Crystal & Symmetry & Case & Method & Average volume per atom [Å^3/atom] \\
\hline
BiSbSSe$_2$ & P3m1 & - & rVV10 & 29 \\
Nb$_6$Cr & C2/m & +0.5% uniaxial strain along [100] & r²SCAN & 17 \\